Simulation summary

| Compound | Space group | Case | measured | Method | Calculated band gap [eV] |
|---|---|---|---|---|---|
| Bi2CdS4 | C2/m, no. 12 | geometry optimized at the r²SCAN+rVV10 level | - | evGW0 | 2.1 |
| Rb4Ge(P2Se6)2 | Pca21, no. 29 | - | Rb4Ge(P2Se6)2 (orthorhombic): band gap 2.0 eV | vdW-DF2 | 0.9 |